## amorphous SiO2 dried to 1.4 free OH per nm², with strained Si atoms exposed, reaction O-H* + Ru(tmm)(CO)3 → O-Ru(CO)3(tmm·H)* (Ru(tmm)(CO)3 = tricarbonyl(trimethylenemethane)ruthenium), at a gas pressure of 10 Pa, in a 1.45 nm² simulation cell
transition-state theory on ωB97M-V//r²SCAN+rVV10 results
remark: r2SCAN+rVV10 missed its lab check on sticking probabilities; a lower path may exist; one patch of a glass that a learned potential made; the saddle covers only part of the step; the saddle may be that of another motion; the slab has a lower form
Arrhenius E_a of the reaction from the adsorbed state at 250 °C: 1.08 eV
log10 k_fwd (k_fwd in s⁻¹, adsorbed reactant) at 250 °C: 2.3
lg(k_rev/s⁻¹), T = 250 °C: 0.8
log10(r_fwd / s⁻¹) per site at 250 °C, reverse reaction neglected: -5.1

## amorphous Si3N4 with 4.3 NH2 and 4.3 NH per 100 Å² of surface, reaction N-H* + Hf(NMe2)4 → N-Hf(NMe2)3* + HNMe2 (Hf(NMe2)4 = tetrakis(dimethylamido)hafnium) at a full inhibitor layer of 2,2,6,6-tetramethyl-3,5-heptanedione (enol) (bound by Hthd + NH2* → C11H19O2* + NH3; 1.7 per nm²), less one molecule per cell,, at a gas pressure of 10 Pa, in a 1.16 nm² simulation cell
transition-state theory on HSE06-D3(BJ)//r²SCAN+rVV10 results
remark: not checked against measurements; its edge-sharing tetrahedra may be unusually reactive; one patch of a glass that a learned potential made; the reference layer relaxed to a lower form; the slab has a lower form; with estimated vibrations
Arrhenius E_a of the reaction from the adsorbed state at 250 °C: 1.10 eV
log10 k_fwd (k_fwd in s⁻¹, adsorbed reactant) at 250 °C: -3.1
lg(k_rev/s⁻¹), T = 250 °C: 3.2
base-10 logarithm of the reactive sticking coefficient, 250 °C: -12.4

## clean Mo(110), reaction [C4H10O3P]* + Mo(cht)(CO)3 → [C4H10O3P]Mo(cht)(CO)2* + CO (Mo(cht)(CO)3 = tricarbonyl(cycloheptatriene)molybdenum) at a full inhibitor layer of butylphosphonic acid (bound by BuPO3H2 → PC4H10O3* + ½ H2; 5.9 per nm²), less one molecule per cell,, at a gas pressure of 10 Pa, in a 1.54 nm² simulation cell
transition-state theory on rev-vdW-DF2//r²SCAN+rVV10 results
remark: not checked against measurements; a structure isn't fully relaxed; from a constrained structure, not a true saddle; the reference layer relaxed to a lower form; with estimated vibrations
Arrhenius E_a of the reaction from the adsorbed state at 250 °C: 4.92 eV
log10 k_fwd (k_fwd in s⁻¹, adsorbed reactant) at 250 °C: -37.7
base-10 logarithm of the reactive sticking coefficient, 250 °C: -51.9

## clean Ru(0001), reaction [C4H11O3P]* + Ru(dmbd)(CO)3 → [C4H11O3P]Ru(dmbd)(CO)2* + CO (Ru(dmbd)(CO)3 = tricarbonyl(2,3-dimethylbutadiene)ruthenium) at a full inhibitor layer of butylphosphonic acid (bound by BuPO3H2 → PC4H10O3* + ½ H2; 5.7 per nm²), less one molecule per cell,, at a gas pressure of 10 Pa, in a 1.57 nm² simulation cell
transition-state theory on optB88-vdW//r²SCAN+rVV10 results
remark: not checked against measurements; a higher saddle may lie on the way; a spectator ligand has slipped on or left its metal; the reference layer relaxed to a lower form; with estimated vibrations
Arrhenius E_a of the reaction from the adsorbed state at 250 °C: 2.75 eV
log10 k_fwd (k_fwd in s⁻¹, adsorbed reactant) at 250 °C: -14.7
lg(k_rev/s⁻¹), T = 250 °C: 11.0
base-10 logarithm of the reactive sticking coefficient, 250 °C: -28.3